First-principles data

We ran PBEsol on rescaled r2SCAN geometries on a freestanding (110) thin film (t = 1.05 nm) of RhAl [Pm$\bar{3}$m] (5 atomic layers thick, top surface covered by an ordered nitrogen overlayer at 8 atoms nm⁻²) (remark: functionals differ widely on its moments) and found that its DOS at E$_F$ per conductor atom is 0.381 states/(eV atom). We ran LDA on PBEsol geometries on a random distribution of Ni on the Al sublattice of NiAl [Pm$\bar{3}$m] (concentration 12% on the aluminum sublattice, 6.1 per 100 sites overall) and found that its density of states at the Fermi level is 0.50 states/(eV atom).